Simulation summary

A (110)-oriented surface of cubic W₃Ti in Fm3̄m (8.9 Å film) was studied in HSE06, where its density of states within about 0.2 eV of the Fermi energy equals 0.704 states/eV per atom. tetragonal ZnScMg₂ in I4/mmm was studied in r²SCAN, where its density of states within about 0.2 eV of the Fermi energy equals 0.418 states/eV per atom. Within r2SCAN+SOC, a (101̄0)-oriented surface of trigonal In₂AuPd in P3̄m1 (3.6 Å film) (remark: doubtful) is found to have a density of states within about 0.2 eV of the Fermi energy of 0.451 states/eV per atom. Within r²SCAN, the (100) surface of Ca2Ir2Ni in Immm (6.5 Å film) (remark: doubtful) is found to have a density of states within about 0.2 eV of the Fermi energy of 0.938 states/eV per atom. tetragonal ZnRh₂Ge in P4/mmm was studied in HSE06, where its density of states within about 0.2 eV of the Fermi energy equals 0.292 states/eV per atom and its average Fermi velocity equals 5.537 10⁵ m/s. Within HSE06, a (100)-oriented surface of orthorhombic Ge₂Si₂C in Imm2 (5.4 Å film) (remark: doubtful: the cells may differ in a second way, such as a distortion that only some of them made, so their differences needn't come from the stated change) is found to have a density of states within about 0.2 eV of the Fermi energy of 0.249 states/eV per atom. Within HISS, a (101̄0)-oriented surface of rhombohedral Al₄NiRh₂Ir in R3̄m (3.6 Å film) is found to have a density of states within about 0.2 eV of the Fermi energy of 0.228 states/eV per atom. A (100)-oriented surface of tetragonal RuNiBaGe₂ in I4̄m2 (6.1 Å film) was studied in HSE03, where its density of states within about 0.2 eV of the Fermi energy equals 0.325 states/eV per atom. Within r2SCAN+SOC, a (101̄0)-oriented surface of hexagonal OsScGe in P6̄2m (18.0 Å film) is found to have a density of states within about 0.2 eV of the Fermi energy of 0.334 states/eV per atom. Within PBEsol, a (100)-oriented surface of layered perovskite RuSr₂O₄ (9.6 Å film) is found to have a density of states within about 0.2 eV of the Fermi energy of 0.661 states/eV per atom. Within SCAN+rVV10, the (100) surface of UAsTe in P4/nmm (4.1 Å film) (remark: doubtful: the cells may be in different spin or electronic states, so their differences needn't come from the stated change) is found to have a density of states within about 0.2 eV of the Fermi energy of 2.902 states/eV per atom and a DOS spin polarization near E_F of 99.64 %. Within PBEsol, tetragonal CaBa in P4/nmm is found to have a density of states within about 0.2 eV of the Fermi energy of 1.198 states/eV per atom and an average Fermi velocity of 2.111 10⁵ m/s.